Formula	System	Method	Remark	top-interface n-type SBH change from its stoichiometric value [eV]
shorted FeCAP made of (001)-oriented Pca21 HfO₂ and (111)-oriented, titanium-terminated TiN electrodes	8 cation planes thick, rock-salt TiN strained to fit the film, abrupt single-domain model, polarization counted from cubic fluorite, with 1 O added for each outermost cation at its top interface, polarized away from the top interface	r2SCAN+rVV10	not checked against measurements	0.40
shorted metal/Al₀.₆₇Sc₀.₃₃N/metal structure ((0001)-oriented wurtzite film, Ru(0001) electrodes)	8 cation planes thick, ordered alloy with zigzag chains of the rarer cation, hcp Ru strained to fit the film, abrupt single-domain model, with 1 N added for each outermost cation at its top interface, polarized toward the top interface	r2SCAN+rVV10	not checked against measurements	0.23